Calculated properties

## Si diffusion along the Σ11 (113)[1-10] symmetric tilt grain boundary in bcc Mo
RPBE results
remark: the same calculation in r2SCAN missed its lab check
substitutional silicon energy relative to the most stable silicon state there: 0.00 eV
relative stability of the Si_Mo–V_Mo pair (energy above the most stable Si state there): 1.18 eV
ΔE of the Si interstitial or interstitialcy vs. the most stable Si configuration there: 0.75 eV